Calculated properties

formula  system  theory  remark  activation barrier (from the adsorbed state) [eV]  transition-state energy (relative to the separated reactants) [eV]  reverse barrier (from the adsorbed products) [eV]
(101) face of α-cristobalite (SiO₂) bearing 4.9 single silanols (≡Si–OH) per square nanometre  reaction Y-O-H* + InMe3 → Y-O-InMe2* + CH4 (next cycle's ligand exchange; following O-H* + YCp3 → O-Y(C5H5)2* + CpH and then O-Y(C5H5)2* + H2O → O-Y(C5H5)(OH)* + CpH and then O-Y(C5H5)(OH)* + H2O → O-Y(OH)2* + CpH; the grafted Y is bonded to three O and one OH of the surface), 1.63 nm² surface cell  HSE06-D3(BJ)//r2SCAN+rVV10  r2SCAN+rVV10 missed its lab check on barriers; a surface group had already gained or lost an atom, unlike in the equation; the reference surface relaxed to a lower form; the starting fragment isn't quite the equation's  1.26  0.06  1.18